{"compound": "CsK₂Bi intermetallic", "space_group": "Fm3̄m", "method": "DFT-r2SCAN", "density [g/cm³]": 4.106, "mean distance to the nearest neighbour [Å]": 3.807, "lattice constant a [Å]": 8.792, "mean distance from the Bi site to its 8 nearest neighbours [Å]": 3.807}
{"compound": "NbRuZn₂ intermetallic", "space_group": "P4/mmm", "method": "DFT-r2SCAN", "density [g/cm³]": 9.136, "mean distance to the nearest neighbour [Å]": 2.633, "lattice constant a [Å]": 3.723, "lattice constant c [Å]": 4.258, "mean distance from the Zn site to its 12 nearest neighbours [Å]": 2.763}
{"compound": "TiPtAg intermetallic", "space_group": "I4mm", "method": "DFT-r2SCAN", "density [g/cm³]": 12.02, "mean distance to the nearest neighbour [Å]": 2.691, "lattice constant a [Å]": 3.340, "lattice constant c [Å]": 8.691, "mean distance from the Pt site to its 9 nearest neighbours [Å]": 2.747}
{"compound": "beryllium zinc telluride (BeZnTe₂)", "space_group": "Cm", "method": "DFT-r2SCAN", "density [g/cm³]": 5.371, "mean distance to the nearest neighbour [Å]": 2.500, "lattice constant a [Å]": 13.77, "lattice constant b [Å]": 4.154, "lattice constant c [Å]": 7.230, "β of the conventional cell [°]": 99.75}